Computed values

clean Ru(0001) vs. amorphous SiO$_2$ with 4.1 OH/nm², initial uptake of RuO4 after the inhibitor hexafluoroacetylacetone (enol) (100 Pa; a layer with a one-molecule gap in each cell wherever it stays), 10 Pa precursor partial pressure
functional: transition-state theory on rev-vdW-DF2//r2SCAN+rVV10 (no better than guessing on published processes)
remark: this method missed its lab check on sticking probabilities; first steps on ideal surfaces, not a film's selectivity; one patch of a glass that a learned potential made; the limits are for a further step that takes 1 s or no time; the slab has a lower form; this approach missed its lab check on selectivity; uptake on Ru(0001) may be too high
lower bound on log10 of the ratio of uptake rates, Ru(0001) to SiO$_2$, at 150 °C: 12.2
lower bound on log10 of the ratio of uptake rates, Ru(0001) to SiO$_2$, at 250 °C: 10.7
lower bound on log10 of the ratio of uptake rates, Ru(0001) to SiO$_2$, at 350 °C: 9.6
upper limit of log10(R_Ru(0001)/R_SiO$_2$) for uptake at 150 °C: 24.7
upper limit of log10(R_Ru(0001)/R_SiO$_2$) for uptake at 250 °C: 23.1
upper limit of log10(R_Ru(0001)/R_SiO$_2$) for uptake at 350 °C: 21.9